DFT results

When orthorhombic C1 Cr2 Mn1 in Pnma is calculated with r2SCAN (remark: the magnetic order is undecided), the magnetization M is 0.2 μB/atom.
When BaMn3Se4 in P6522 is calculated with r2SCAN, the magnetization M is 0.0 μB/atom.
When monoclinic Ge1 O6 Si2 in C2/c is calculated with r2SCAN, the magnetization M is 0.0 μB/atom.
We ran SCAN on hexagonal Al2 Ba1 O4 in P6322 and found that its magnetization M is 0.0 μB/atom.